Calculated properties

The vacancy–Si complex (V_O–Si_Hf) in monoclinic HfO2 (charge -1, spin 1/2, on the O site with 3 Hf at a mean 2.08 Å, about C1 symmetry, nucleus: O with 3 Hf at 2.06 to 2.11 Å, 2.83 Å from the atom with the most spin) was studied in r2SCAN on HSE06 geometries (remark: in a test radical the isotropic part was over 25% off the all-electron value), where its isotropic ¹⁷O HFCC equals -39.7 MHz and its axial component of the ¹⁷O hyperfine tensor, (A∥ − A_iso)/2 equals -4.16 MHz.

Within r²SCAN, substitutional O_N in the a-ZrO2-based stack between TiN(001) electrodes, O excess 5.2 nm⁻² (in the electrode's outer plane at interface 1, at a site bonded to 5 Ti, 8.6×10¹³ per cm²) (remark: one site in one model) is found to have a distance from the O atom to its nearest bonded neighbour, Ti of 2 Å and a QTAIM atomic charge of O of -1.34 e.

Within HSE, a Ga-on-N antisite in wurtzite GaN (P63mc) (net spin 1 μB at charge +3 and 2 μB at charge +2, in a metastable form at charge +2) (remark: one charge is never the lowest (negative U)) is found to have a charge-state transition level (+3/+2) referenced to the VBM of 1.05 eV and a charge-state transition level (+3/+2) under the CBM of 2.16 eV.

Within r²SCAN, an In atom (bonded to 5 O and 1 H; to 6 O without the defect; 2.12 Å from the defect) at an O vacancy holding one H (charge -1; as H on metal; the missing O was bonded to 4 In; nearest metals In at 1.7 Å, In at 1.9 Å, In at 2.2 Å, In at 3.1 Å and In at 3.7 Å) in amorphous 10:1:1 indium-gallium-zinc oxide (remark: not checked against measurements; a learned potential made the glass; it may ionize in a larger cell; metals trap two of the electrons, and in HSE06 such forms are almost never as stable as charge +1; without the cell's charged background, about 0.2 eV higher per unit of positive charge; with the core hole its sign may differ) is found to have an In 1s binding energy shift without final-state effects, relative to the In average in the defect-free film of 0.27 eV and an initial-state chemical shift of the In 1s XPS binding energy from the same atom's defect-free value of 0.41 eV.

A Cu substitutional on In in bixbyite In2O3 (in its lowest form at each charge) was studied in DD-r2SCAN (remark: the spin is unsure; the supercell may bias an open shell's anisotropy; not checked against measurements), where its lowest diagonal component of the elastic dipole tensor in its principal axes, for charge state +1 and a Fermi level at the valence band edge (positive if it swells the crystal) equals -9.0 eV, its intermediate principal value of the elastic dipole tensor (positive = expansive) for charge state +1, Fermi level at the VBM equals -8.0 eV and its largest principal value of the elastic dipole tensor in charge state +1 with the Fermi level at the VBM (positive for lattice expansion) equals -5.6 eV.

Migration of the Co interstitial in ordered Hf0.5Zr0.5O2 (Pc) (an ordered alloy, path: the lowest for long-range travel along one line, charge +3) was studied in HSE (remark: a change of spin could lower the barrier; not checked against measurements), where its E_m equals 3.17 eV.

titanium-doped HfO2, antipolar orthorhombic phase (Pbca), dopant concentration 3.12% of cation sites (stress-free, one quasi-random Hf31TiO64 cell) was studied in r2SCAN+rVV10 (remark: not checked against measurements), where its energy above the polar orthorhombic phase (Pca2_1) equals -18.9 meV per formula unit.

An In atom (bonded to 5 O at 2.02 to 2.36 Å) in low-density amorphous InGaZnO4 (5.24 g/cm³) (defect-free, quenched sample 4) was studied in HSE06 on r2SCAN geometries (remark: such values missed their lab check, which had only other elements; a learned potential made the glass), where its QCC C_Q for In-115 equals 155 MHz.